triclinic Li2TlMnBr6(100) slab [#2], film thickness 20.8 Å by DFT-HSE06 (remark: doubtful: the cells may differ in a second way, such as a distortion that only some of them made, so their differences needn't come from the stated change) -> electron affinity 6.10 eV
Cu2Sb2S5, Cd atom occupying a Sb lattice site (Cd_Sb) in a sheet, 1 of 8 replaced by N12 (remark: doubtful: the cells may differ in a second way, such as a distortion that only some of them made, so their differences needn't come from the stated change) -> electronic DOS in a window of about ±0.4 eV centered on the Fermi energy 0.571 states/eV per atom
cubic HfTi3Ni4Si4 [#215] by DFT-PBEsol -> birefringence Δn (ne − no) 0.000
tetragonal SrPt4Ga2(001) slab [#136], film thickness 8.0 Å by optB88-vdW (remark: doubtful: it includes the strain energy of another functional's geometry) -> surface formation energy 1.56 J/m2
LaYBC2 [I4mm], (100) surface, 7.5 Å film by DFT-HSE06 -> ionization potential 3.80 eV
hexagonal Mg3Pd2AuGa3 [#189], neutral Mg on the Pd site (Mg_Pd), supercell size: 27 atoms by DFT-r2SCAN (remark: doubtful) -> electronic DOS in a window of about ±0.4 eV centered on the Fermi energy 0.280 states/eV per atom
rhombohedral InAl4N2P3 [#160], As atom occupying a P lattice site (As_P) (site 2 of 3), with 16.7% arsenic by DFT-r2SCAN (remark: doubtful: the k-mesh, or the interpolation on it, may be too coarse) -> mean dopant–neighbour distance over the 4 closest atoms 2.373 Å
hexagonal Zr2Ge(10-10) slab [#189], film thickness 19.2 Å by DFT (LDA) (remark: doubtful: it includes the strain energy of another functional's geometry) -> surface formation energy 2.10 J/m2
monoclinic AgVF6(100) slab [#12], film thickness 3.9 Å by MS1 (remark: doubtful: it includes the strain energy of another functional's geometry) -> surface formation energy 0.09 J/m2
monoclinic Mn2Co8Al3In3 [#6] by DFT-PBEsol -> atomic volume 12.5 Å³/atom
monoclinic V2CdCl6 [#12], Nb atom occupying a vanadium lattice site (Nb_V), 1 of 6 replaced by DFT-HSE06 (remark: not the ground state; doubtful: it includes the strain energy of another functional's geometry) -> energy of substitution 2.28 eV
monoclinic Ag2Zn2TeO6 [#12] by DD-r²SCANH -> calculated largest eigenvalue gap in the neighborhood of the Fermi level 3.049 eV, calculated energy separation between the highest filled and lowest empty states 3.049 eV